Calculated properties

We ran binary-encounter-Bethe (BEB) theory on G0W0 levels//ωB97X-D3(BJ) on gaseous GaH(NH3) (name: amminehydridogallium) (remark: not checked against measurements) and found that its peak position of the electron-impact ionization cross section is 64 eV. When a freestanding NW (wire axis ∥ [100], D = 0.73 nm) of palladium monosilicide (Pnma) (16-atom Pd8Si8 repeat unit) is calculated with r²SCAN (remark: this method missed its lab check on elements' work functions; partly reconstructed from the ideal cut), the Φ is 4.62 eV. When HCOOH* → HCO* + OH* on the Mo(110) surface with 2.3 (EtCp) nm⁻² preadsorbed (periodic surface cell of 1.75 square nanometres) is calculated with r2SCAN+rVV10//rev-vdW-DF2 (remark: the same calculation in rev-vdW-DF2 missed its lab check on clean surfaces' barriers), the Ea from the adsorbed reactant is 0.22 eV and the reverse reaction barrier with respect to separately adsorbed products is 1.63 eV. We ran HSE on an Al vacancy near the interface of pseudomorphic Al0.25Ga0.75N on GaN(0001) (3.5 Å into the Al0.25Ga0.75N from interface 2, the N face, (000-1), of GaN against Al0.25Ga0.75N, at a site bonded to 4 N) (remark: one site in one model; the defect moves or rebonds away from this site; a broken-symmetry spin state; this method missed its lab check) and found that its spacing of the (q/q−1) and (q+1/q) charge transition levels, U_eff = ε(q/q−1) − ε(q+1/q), at q = +2 is 0.10 eV and its spacing of the (q/q−1) and (q+1/q) charge transition levels, U_eff = ε(q/q−1) − ε(q+1/q), at q = +1 is -0.30 eV. We ran HSE on the (V_N–Mn_Ga) defect complex in alpha-gallium(III) nitride (charge +1, spin 2, about Cs symmetry, nucleus: Ga with 4 N at 1.94 to 1.98 Å, 3.25 Å from the atom with the most spin) (remark: the isotropic part lacks core polarization) and found that its smallest-magnitude principal value of the ⁶⁹Ga hyperfine tensor is 18.8 MHz, its ⁶⁹Ga principal hyperfine coupling constant (second largest in magnitude) is 18.9 MHz and its ⁶⁹Ga principal hyperfine coupling constant (largest in magnitude) is 21.4 MHz. We ran rev-vdW-DF2 on SiH2CH3 adsorbed on Ru/Si-terminated CsCl-type RuSi(110) precovered with 3.1 PF3 per nm² (0.97 nm² cell) and found that its nearest-neighbour Si_ads–Ru_surf distance is 2.41 Å, its nearest-neighbor distance from adsorbate Si to surface Si is 2.90 Å, its nearest-neighbour H_ads–Ru_surf distance is 1.76 Å, its intra-adsorbate C–H bond length is 1.10 Å, its intra-adsorbate C–Si bond length is 1.88 Å and its maximum Si–H bond distance in the adsorbate is 1.69 Å. We ran ωB97M-V/C-PCM//B3LYP-D4 on the wet-etch scission of the Si-N bond in the silicon-rich nitride cluster Si(SiH3)2(NH2)-NHSiH3 by HF (1 M etchant, 3 more waters treated explicitly, associative channel) (remark: this method missed its lab check; the change with temperature is unreliable; probably overstates the barrier, as another protonated group would leave first; a lower path may exist; ωB97M-V's Si-N barriers are far below those from measured etch rates) and found that its log10 of the Eyring rate constant per bond (s⁻¹) at 80 °C and 1 M etchant is 2.5. We ran LAK on r2SCAN geometries on an In atom (bonded to 5 O; 2.29 Å from the defect) at an O vacancy (charge +2; the missing O was bonded to 3 In; nearest metals In at 2.3 Å, In at 2.6 Å, Ga at 2.9 Å, In at 3.3 Å and Ga at 3.4 Å) in amorphous In-Ga oxide (In:Ga = 2:1) (remark: such values missed their lab check, which had only other elements; a learned potential made the glass) and found that its ¹¹⁵In nuclear quadrupole coupling constant (C_Q) is 238 MHz. When the Ir_Al defect in alpha-aluminium oxide (charge -2, spin 1, about C3 symmetry, nucleus: Al with 6 O at 1.81 to 2.08 Å, 2.76 Å from the atom with the most spin, mean of 3 alike) is calculated with PBEsol on HSE06 geometries (remark: this charge is never the stable one), the quadrupole coupling constant CQ(²⁷Al) is -2.90 MHz and the N↑ − N↓ in the atom's Voronoi cell is 0.002 electrons. We ran r2SCAN+rVV10 on a single Cu atom adsorbed on monolayer 1T-HfSe2 (remark: may depend on the cell and k-mesh) and found that its nearest Se neighbor distance in the transition-state geometry of the most favorable hop is 2.23 Å, its hTS of the easiest hop (zero at the clean surface's outermost atom) is 0.86 Å, its q_Bader(TS), lowest-barrier hop is 0.37 e and its Hirshfeld spin moment (absolute value) of the diffusing adatom at the top of the lowest hopping barrier is 0.00 Bohr magnetons. When an O atom (bonded to 1 H at 1.00 Å, 1 C at 1.49 Å and 1 Si at 1.90 Å; bonded to the added H; 0.6 Å into the amorphous SiO2 from the interface) at an O vacancy with added H (charge +1; 0.7 Å into the amorphous SiO2 from the interface) in a stack of heterostructure of SiO2 on 4H-SiC with (11-20) substrate orientation is calculated with r2SCAN ΔSCF on HSE06 geometries (remark: atoms' shifts narrowly missed their lab check; one small model of the interface; the passivant doesn't stay bonded at the defect), the O 1s binding energy shift with respect to the same atom without the defect is 2.99 eV. We ran HISS on an O vacancy near the interface of ZrO2/SiO2 on Si(001) (4.7 Å into the amorphous ZrO2 from interface 3, the second interface of SiO2 with ZrO2, at a site bonded to 3 Zr) (remark: one site in one model; shallow levels aren't counted; the defect moves or rebonds away from this site; a lower structure may be missing) and found that its charge state stable for all Fermi levels in the Si band gap is 2 e. When the (O_i–Cl_O) defect complex in monoclinic zirconium oxide (charge -2, spin 1/2, on the O site with 3 Zr at a mean 2.09 Å, about C1 symmetry, nucleus: Zr with 7 O at 2.06 to 2.28 Å, 3.15 Å from the atom with the most spin) is calculated with DD-PBE0 on HSE06 geometries (remark: hardly checked against measurements for such a metal; much of the isotropic part may be the PAW potential's error; the isotropic part is numerically unsure by about 3 MHz; the orbital term is left out, and may be large; the isotropic part lacks core polarization), the ⁹¹Zr Fermi contact term A_iso is 28.1 MHz. We ran HSE06 on r2SCAN geometries on an O atom (bonded to 3 In; 2.65 Å from the defect) at an O vacancy holding two H (charge 0; as two H on metals; the missing O was bonded to 1 In and 3 Zn; nearest metals In at 2.0 Å, Zn at 2.1 Å, Zn at 2.1 Å, Zn at 2.3 Å and In at 3.3 Å) in In-Zn-O in the amorphous phase (In:Zn at. ratio 1:3) (remark: such values missed their lab check; a learned potential made the glass) and found that its C_Q (e²qQ/h) of ¹⁷O is 5.11 MHz. When layered hexagonal AlN alloyed with Ca and Zr (8.33% and 8.33% of the cation sublattice, respectively), flat layers imposed (in-plane cell vectors of the wurtzite phase's (0001) plane scaled by -3% biaxial strain, one special quasi-random Al40Ca4Zr4N48 cell) is calculated with r2SCAN+rVV10, the Al effective coordination number is 3.4, the average bond length lav of Al is 1.797 Å, the Ca effective coordination number is 3.9, the average bond length lav of Ca is 2.160 Å, the Zr effective coordination number is 3.9 and the average bond length lav of Zr is 2.025 Å. We ran LAK on r2SCAN geometries on an O atom (bonded to 1 In and 2 Ga; 2.79 Å from the defect) at interstitial H (charge -1; as a hydroxyl; nearest metals Ga at 2.3 Å, Ga at 2.5 Å, Ga at 2.6 Å, Zn at 2.6 Å and In at 2.6 Å) in a-InGaZnO (In:Ga:Zn = 2:1:2) (remark: such values missed their lab check; a learned potential made the glass; metals trap two of the electrons, and in HSE06 such forms are almost never as stable as charge +1; includes a lasting rearrangement of the glass) and found that its C_Q (e²qQ/h) of ¹⁷O is 5.39 MHz.